At the r2SCAN level, Na2Zr(OH)6 [R-3] shows an ε_inf of 2.65.